Computed values

Within r²SCAN, titanium molybdenum silicide (TiMoSi) (Pnma) is found to have a calculated E_gap of 0.00 eV. Within rev-vdW-DF2, a sheet of tin platinum sulfide (Sn2PtS6) (C2/m) (2-layer slab) is found to have a calculated E_gap of 1.46 eV. A (100) film of Au2Cu8Ge (about 13 Å thick (on the ordered crystal's own axes), with Pt for the outermost Au) was studied in HSE06, where its calculated E_gap equals 0.00 eV. HfGe2BiO8 (I-4m2) was studied in HSE06, where its calculated E_gap equals 0.00 eV. A (001) slab of magnesium vanadium sulfide (MgV4S8) (F-43m) (4.9 Å slab) was studied in LDA, where its calculated E_gap equals 0.00 eV. SnPt2STe4Se (Cm) was studied in HSE03, where its calculated E_gap equals 0.00 eV. A (110) slab of Ag-Cu compound Ag7Cu3 (P4mm) (4.0 Å slab) was studied in PBEsol, where its calculated E_gap equals 0.00 eV. The (110) surface of YScZnIn (F-43m) (7.5 Å film) was studied in HSE12s, where its calculated E_gap equals 0.00 eV. Within mBEEF, a (010) slab of gold indium antimonide (Au3In4Sb2) (Immm) (7.0 Å slab) is found to have a calculated E_gap of 0.00 eV. Within r²SCAN, a (10-10) slab of Mg-Ir-Rh-Ga compound Mg3Ir2RhGa3 (P-62m) (6.3 Å slab) is found to have a calculated E_gap of 0.00 eV. Within MVS, a sheet of MnCoSe2 (P-4m2) (4 layers) is found to have a calculated E_gap of 0.00 eV. A (010) slab of beryllium copper gallium selenide (BeCuGaSe3) (Cm) (3.8 Å slab) was studied in TASK, where its calculated E_gap equals 2.42 eV. the Ti-Co-Pt-Ga compound TiCoPtGa (I-4m2) was studied in SCAN+rVV10, where its calculated E_gap equals 0.00 eV. A (100) slab of TlNbOF4 (C2) (9.3 Å slab) was studied in HSE06, where its calculated E_gap equals 5.24 eV. Within HISS, gallium aluminum arsenide (GaAl2As3) (Pmn2_1) is found to have a calculated E_gap of 2.28 eV. Within WC, the Mn-Fe-Pt-Ni compound Mn2FePtNi4 (Cmmm) is found to have a calculated E_gap of 0.00 eV.